{"compound": "MnSnSe4", "space_group": "P-1", "method": "rVV10", "remark": "doubtful: it relaxed to a cell whose proportions differ from the given one's by over 8%", "density of states within about 0.4 eV of the Fermi level [states/eV per atom]": 0.401, "spin polarisation near the Fermi level [%]": -5.48, "shear modulus (Hill average) [GPa]": 16.65, "Young's modulus (Hill average) [GPa]": 43.73, "largest spin moment on one atom [μB]": 2.934, "Poisson's ratio (Hill average)": 0.314}
{"compound": "Sr4BiP2", "space_group": "I-42d", "system": "substitutional La impurity at the Sr site (La_Sr), 1 in 16", "method": "PBEsol", "density of states within about 0.4 eV of the Fermi level [states/eV per atom]": 0.661}
{"compound": "MgIn2VO6", "space_group": "R3", "system": "neutral Mg vacancy (Vac_Mg), 40-atom cell", "method": "r²SCAN", "density of states within about 0.4 eV of the Fermi level [states/eV per atom]": 0.137, "spin polarisation near the Fermi level [%]": 85.98, "net spin moment of the cell [μB]": 2, "largest spin moment on one atom [μB]": 0.570}
{"compound": "ScPdGa", "space_group": "Pnma", "method": "HSE06", "density of states within about 0.4 eV of the Fermi level [states/eV per atom]": 0.374}
{"compound": "Pt3Cu", "space_group": "C2/m", "method": "r²SCAN", "density of states within about 0.4 eV of the Fermi level [states/eV per atom]": 1.023}
{"compound": "Hf2MnAu9", "space_group": "P4/mmm", "method": "r²SCAN", "density of states within about 0.4 eV of the Fermi level [states/eV per atom]": 0.706, "spin polarisation near the Fermi level [%]": -7.11, "largest spin moment on one atom [μB]": 4.566}
{"compound": "parkerite-type Ni3Bi2Se2", "system": "neutral Se-on-Bi antisite (Se_Bi) (site 1 of 2), 28-atom cell", "method": "PBEsol", "density of states within about 0.4 eV of the Fermi level [states/eV per atom]": 0.431}
{"compound": "Pd3CuZn2", "space_group": "P4/mmm", "system": "neutral Zn-on-Pd antisite (Zn_Pd) (next to 4 Cu, 6 Pd and 4 Zn), 24-atom cell", "method": "optB88-vdW", "density of states within about 0.4 eV of the Fermi level [states/eV per atom]": 0.333}
{"compound": "V3WAl2C2", "space_group": "P3m1", "method": "HSE06", "density of states within about 0.4 eV of the Fermi level [states/eV per atom]": 0.429}
{"compound": "TaSnPt2Se8", "space_group": "Pm", "system": "neutral Ta interstitial, 24-atom cell", "method": "r²SCAN+D3(BJ)", "density of states within about 0.4 eV of the Fermi level [states/eV per atom]": 0.330}
{"compound": "TiFeCo4", "space_group": "F-43m", "system": "substitutional Au impurity at the Co site (Au_Co), 1 in 16", "method": "GAM", "remark": "doubtful", "density of states within about 0.4 eV of the Fermi level [states/eV per atom]": 1.174, "spin polarisation near the Fermi level [%]": -61.44, "net spin moment of the cell [μB]": 31.38, "largest spin moment on one atom [μB]": 2.970}
{"compound": "NiAl2O4", "space_group": "I41/amd", "method": "r²SCAN", "remark": "doubtful: the run may have ended in a false, metastable or unconverged electronic or spin state", "density of states within about 0.4 eV of the Fermi level [states/eV per atom]": 0.125}
{"compound": "YRhPt", "space_group": "Imma", "system": "neutral Rh-on-Pt antisite (Rh_Pt), 36-atom cell", "method": "optB88-vdW", "density of states within about 0.4 eV of the Fermi level [states/eV per atom]": 0.746}
{"compound": "Ba2Au5As3", "space_group": "P-4m2", "method": "HSE06", "density of states within about 0.4 eV of the Fermi level [states/eV per atom]": 0.233}
{"compound": "CaIn5O8", "space_group": "F-43m", "system": "neutral Ca vacancy (V_Ca), 56-atom cell", "method": "r²SCAN", "density of states within about 0.4 eV of the Fermi level [states/eV per atom]": 0.040}
{"compound": "Ba3SbO6", "space_group": "R-3", "system": "substitutional Bi impurity at the Sb site (Bi_Sb), 1 in 4", "method": "rev-vdW-DF2", "density of states within about 0.4 eV of the Fermi level [states/eV per atom]": 0.929}
{"compound": "La3Pt2Si4", "space_group": "C2/m", "method": "WC", "density of states within about 0.4 eV of the Fermi level [states/eV per atom]": 0.613}
{"compound": "La2Pd4P3", "space_group": "C2", "system": "neutral Pd vacancy (V_Pd) (4-fold site), 36-atom cell", "method": "PBEsol", "density of states within about 0.4 eV of the Fermi level [states/eV per atom]": 0.286}
{"compound": "CaCoPdGe2", "space_group": "I-4m2", "system": "neutral Ge vacancy (V_Ge), 25-atom cell", "method": "HISS", "density of states within about 0.4 eV of the Fermi level [states/eV per atom]": 0.323, "spin polarisation near the Fermi level [%]": 10.13, "net spin moment of the cell [μB]": 8.277, "largest spin moment on one atom [μB]": 1.890}
{"compound": "CaPtPdGa2", "space_group": "P4/nmm", "method": "v2-sregTM", "density of states within about 0.4 eV of the Fermi level [states/eV per atom]": 0.478}
{"compound": "TiMoGe4", "space_group": "C2/m", "method": "optB86b-vdW", "density of states within about 0.4 eV of the Fermi level [states/eV per atom]": 0.397}
{"compound": "Ta2GaC MAX phase", "space_group": "P63/mmc", "system": "substitutional Ag impurity at the Ga site (Ag_Ga), 1 in 8", "method": "PBEsol", "density of states within about 0.4 eV of the Fermi level [states/eV per atom]": 0.355}
{"compound": "MgYRh", "space_group": "Pnma", "method": "optB88-vdW", "density of states within about 0.4 eV of the Fermi level [states/eV per atom]": 0.524}
{"compound": "ordered Hf0.5Ti0.5W7", "space_group": "Cmmm", "system": "neutral W vacancy (V_W) (site 2 of 6), 32-atom cell", "method": "r²SCAN", "density of states within about 0.4 eV of the Fermi level [states/eV per atom]": 0.580}
{"compound": "Hf3Co2Ga4", "space_group": "P3", "system": "neutral Co vacancy (V_Co) (next to 6 Ga and 3 Hf), 27-atom cell", "method": "r²SCAN+rVV10", "density of states within about 0.4 eV of the Fermi level [states/eV per atom]": 0.443}
{"compound": "Nb2Ta3Al", "space_group": "R-3m", "method": "WC", "density of states within about 0.4 eV of the Fermi level [states/eV per atom]": 0.947}
{"compound": "β-MnO2", "space_group": "P42/mnm", "system": "Cr substituting for Mn, 1 in 8", "method": "PBEsol", "density of states within about 0.4 eV of the Fermi level [states/eV per atom]": 0.294, "spin polarisation near the Fermi level [%]": -18.78, "net spin moment of the cell [μB]": 1.345, "largest spin moment on one atom [μB]": 2.160}
{"compound": "Mn3Fe4", "space_group": "R3", "method": "HISS", "density of states within about 0.4 eV of the Fermi level [states/eV per atom]": 0.299, "spin polarisation near the Fermi level [%]": -21.06, "largest spin moment on one atom [μB]": 4.228}
{"compound": "Mg4Ag5Bi", "space_group": "P4/mmm", "method": "SG4", "remark": "doubtful", "density of states within about 0.4 eV of the Fermi level [states/eV per atom]": 0.270}
{"compound": "Zr2CuP", "space_group": "Amm2", "system": "Ag substituting for Cu, 1 in 7", "method": "r²SCAN", "density of states within about 0.4 eV of the Fermi level [states/eV per atom]": 0.573}
{"compound": "MgAg4Al2", "space_group": "R-3m", "system": "Sn substituting for Mg, 1 in 4", "method": "HSE06", "density of states within about 0.4 eV of the Fermi level [states/eV per atom]": 0.282}
{"compound": "BaTaRuAs2", "space_group": "I-4m2", "system": "substitutional Ga impurity at the As site (Ga_As), 1 in 10", "method": "HSE06", "density of states within about 0.4 eV of the Fermi level [states/eV per atom]": 0.329}